Simulation summary

Task: estimate the HSE06 result for a sheet of Si2Te.
Answer: CBM depth below vacuum 4.13 eV

Q: What does PET-MAD-S 1.6 (machine-learned potential) give for Cs2MgPbP2 (space group P-4m2)?
A: The volume is 32.4 Å³/atom.

Q: What does r²SCAN+SOC give for gallium on the tin site (GaSn) (next to 12 Nb) in Ta2Nb10Sn3As (space group Pmmm) (1-in-6 replacement) (remark: doubtful: it includes the strain energy of another functional's geometry)?
A: The energy of substitution is 0.11 eV.

Task: estimate the HSE06 result for a neutral missing lanthanum atom (VLa) in LaAuCu4 (space group F-43m) (24-atom host supercell).
Answer: density of states within about 0.4 eV of the Fermi energy 0.390 states/eV per atom